Within r2SCAN meta-GGA, GdCu2 (P6/mmm, hexagonal) is found to have a shear modulus of 23 GPa and a Young's modulus of 63 GPa.
Within r2SCAN+rVV10, CoMoC2O4N2H8 (P2_1/c, monoclinic) is found to have a shear modulus of 12 GPa and a Young's modulus of 30 GPa.
Cu2ZnSiTe3S (P1, triclinic) was studied in r2SCAN meta-GGA, where its shear modulus equals 30 GPa and its Young's modulus equals 77 GPa.
Mo24AuSi7 (Im-3, cubic) was studied in r2SCAN meta-GGA, where its shear modulus equals 137 GPa and its Young's modulus equals 351 GPa.
Within r2SCAN+U, IrV3O9 (C2/c, monoclinic) is found to have a shear modulus of 27 GPa and a Young's modulus of 69 GPa.
Within r2SCAN+rVV10, MgRuGe (P4/nmm) is found to have a shear modulus of 54 GPa and a Young's modulus of 139 GPa.
Ti2VPd (Fm-3m, cubic) was studied in r2SCAN meta-GGA, where its shear modulus equals 53 GPa and its Young's modulus equals 140 GPa.
Within r2SCAN meta-GGA, BaLaTe4 (C2/m, monoclinic) is found to have a shear modulus of 17 GPa and a Young's modulus of 44 GPa.